crystal; space group; method; remark; computed band gap with SOC [eV]
hexagonal Sc5Sb3; No. 193; DFT (r2SCAN); -; 0.00
tetragonal ZnRh9W2; No. 123; DFT (r2SCAN); -; 0.00
trigonal Cr5Te8; No. 164; r2SCAN+rVV10; -; 0.00
tetragonal InAuTe2; No. 115; r2SCAN+rVV10; -; 0.00
orthorhombic Au6MgSc5; No. 71; DFT (r2SCAN); -; 0.00
monoclinic VNp2Tl3S6; No. 12; DFT (r2SCAN); -; 0.11
ErPt; Pnma; DFT (r2SCAN); 4f levels left out; 0.00
hexagonal SnCdEu; No. 186; DFT (r2SCAN); -; 0.00
TiNi4Pt7; P-1; DFT (r2SCAN); -; 0.00
tetragonal ThSiS; No. 139; hybrid DFT (HSE06); -; 0.00
Remeika phase Sn13Co4Pr3; -; DFT (r2SCAN); 4f levels left out; 0.00
SrAg2SbCl8; P2/m; r2SCAN+rVV10; -; 0.00